{"formula": "Cr2Mn2Fe2GeSi", "sg": "P-4m2, No. 115", "xc": "r2SCAN meta-GGA", "EFG Vzz (Mn) [×10²¹ V/m²]": 1.97, "EFG asymmetry parameter η at the Mn site": 0.49, "magnitude of the Mn quadrupole coupling constant [MHz]": 15.7, "highest Mn NQR frequency [MHz]": 4.52, "EFG Vzz (Fe) [×10²¹ V/m²]": 6.14, "EFG asymmetry parameter η at the Fe site": 0.28}
{"formula": "SrLaAlO4", "sg": "I4mm", "xc": "r2SCAN meta-GGA", "EFG Vzz (Sr) [×10²¹ V/m²]": -2.96, "EFG asymmetry parameter η at the Sr site": 0.00, "magnitude of the Sr quadrupole coupling constant [MHz]": 21.9, "highest Sr NQR frequency [MHz]": 3.64, "EFG Vzz (La) [×10²¹ V/m²]": -10.0, "EFG asymmetry parameter η at the La site": 0.00}
{"formula": "Mg2Ir3Sn", "sg": "Cmmm, No. 65", "xc": "r2SCAN meta-GGA", "EFG Vzz (Mg) [×10²¹ V/m²]": -0.30, "EFG asymmetry parameter η at the Mg site": 0.51, "magnitude of the Mg quadrupole coupling constant [MHz]": 1.44, "highest Mg NQR frequency [MHz]": 0.412, "EFG Vzz (Sn) [×10²¹ V/m²]": 5.49, "EFG asymmetry parameter η at the Sn site": 0.59}
{"formula": "Au2InGaSe4", "sg": "I-4, No. 82", "xc": "r2SCAN+rVV10", "EFG Vzz (In) [×10²¹ V/m²]": -1.76, "EFG asymmetry parameter η at the In site": 0.00, "magnitude of the In quadrupole coupling constant [MHz]": 32.8, "highest In NQR frequency [MHz]": 5.46, "EFG Vzz (Ga) [×10²¹ V/m²]": -0.10, "EFG asymmetry parameter η at the Ga site": 0.00}